scalar-relativistic r²SCAN predicts that an isolated pair of neutral Hf and Hg atoms (lowest electronic state found, relative to the separate atoms) (remark: not checked against measurements) has an interatomic potential at 0.45 Å of 7617.3 eV, an interatomic potential at 0.5 Å of 5353.6 eV, an interatomic potential at 0.6 Å of 2719.2 eV, an interatomic potential at 0.7 Å of 1495.7 eV, an interatomic potential at 0.8 Å of 860.4 eV and an interatomic potential at 0.9 Å of 511.7 eV.